Calculated properties

- HfWO4 (P21/c), (001) surface, 7.7 Å film: PET-OMat-S (machine-learned potential) surface formation energy 1.48 J/m²
- A15 wolfram(111), 4.0 Å thick film: DFT (PBEsol) surface formation energy 3.86 J/m²; vs lab value: W (Im-3m): mean surface energy 2.9 J/m² (crystal-vapour)